## H diffusion along the Mo(110)/Ti(0001) coincidence interface, 15:14 coincidence cell, rotation angle 0.4°, Ti strained by 1.4% and -0.6%
r2SCAN meta-GGA results
remark: this method missed its lab check; an idealized interface; the defect probably lies lower away from the interface; a lower structure of the clean boundary exists
energy of the interstitial H above the most stable state of H there: 0.00 eV